BaLuHO2 (space group Imma)
functional: a fit to the RPA's screening (on r2SCAN's bands)
inverse range of the screening: 1.36 Å⁻¹

Li2Ca2MgSn2Te6 (space group No. 160)
functional: a fit to the RPA's screening (on r2SCAN's bands)
inverse range of the screening: 1.11 Å⁻¹

N-diniobium pentoxide
functional: a fit to the RPA's screening (on r2SCAN's bands)
inverse range of the screening: 1.29 Å⁻¹

Cs2LiLuCl6 (space group No. 225)
functional: a fit to the RPA's screening (on r2SCAN's bands)
inverse range of the screening: 1.29 Å⁻¹

Cs2Zn3S4 (space group No. 72)
functional: a fit to the RPA's screening (on r2SCAN's bands)
inverse range of the screening: 1.24 Å⁻¹

thorium ditelluride (space group No. 164)
functional: a fit to the RPA's screening (on r2SCAN's bands)
inverse range of the screening: 1.17 Å⁻¹

Ag3Ge5P6 (space group No. 217)
functional: a fit to the RPA's screening (on r2SCAN's bands)
inverse range of the screening: 1.26 Å⁻¹

LiBTeO5 (space group No. 14)
functional: a fit to the RPA's screening (on r2SCAN's bands)
inverse range of the screening: 1.44 Å⁻¹

calcium tellurate (space group No. 13)
functional: a fit to the RPA's screening (on r2SCAN's bands)
inverse range of the screening: 1.41 Å⁻¹

YPaO4 (space group No. 141)
functional: a fit to the RPA's screening (on r2SCAN's bands)
inverse range of the screening: 1.46 Å⁻¹

K12Cd6Te11 (space group No. 8)
functional: a fit to the RPA's screening (on r2SCAN's bands)
inverse range of the screening: 1.09 Å⁻¹

InAlN2 (space group No. 26)
functional: a fit to the RPA's screening (on r2SCAN's bands)
inverse range of the screening: 1.37 Å⁻¹

Zn8In3Ga5O20 (space group No. 194)
functional: a fit to the RPA's screening (on r2SCAN's bands)
inverse range of the screening: 1.39 Å⁻¹

SrO2 (space group I4/mmm)
functional: a fit to the RPA's screening (on r2SCAN's bands)
inverse range of the screening: 1.46 Å⁻¹

Ca2PN3 (space group No. 64)
functional: a fit to the RPA's screening (on r2SCAN's bands)
inverse range of the screening: 1.42 Å⁻¹

zinc germanium diphosphide (space group No. 115)
functional: a fit to the RPA's screening (on r2SCAN's bands)
inverse range of the screening: 1.27 Å⁻¹

MgAlSbTe (space group No. 156)
functional: a fit to the RPA's screening (on r2SCAN's bands)
inverse range of the screening: 1.10 Å⁻¹

HgZn5O6 (space group P31m)
functional: a fit to the RPA's screening (on r2SCAN's bands)
inverse range of the screening: 1.34 Å⁻¹

selenious anhydride (space group No. 26)
functional: a fit to the RPA's screening (on r2SCAN's bands)
inverse range of the screening: 1.32 Å⁻¹

chalcopyrite silver thioaluminate
functional: a fit to the RPA's screening (on r2SCAN's bands)
inverse range of the screening: 1.27 Å⁻¹

silver bismuth sulphide (space group No. 15)
functional: a fit to the RPA's screening (on r2SCAN's bands)
inverse range of the screening: 1.27 Å⁻¹

TlNdS2 (space group No. 166)
functional: a fit to the RPA's screening (on r2SCAN's bands)
inverse range of the screening: 1.22 Å⁻¹

sodium metaniobate (space group No. 19)
functional: a fit to the RPA's screening (on r2SCAN's bands)
inverse range of the screening: 1.36 Å⁻¹

TlTiS4 (space group No. 14)
functional: a fit to the RPA's screening (on r2SCAN's bands)
inverse range of the screening: 1.23 Å⁻¹